Crystal; Functional; Shortest Cu-Cu distance [Å]
fcc-Cu Σ13 symmetric tilt GB with boundary plane (510) and misorientation axis [001]; DFT (r2SCAN); 2.31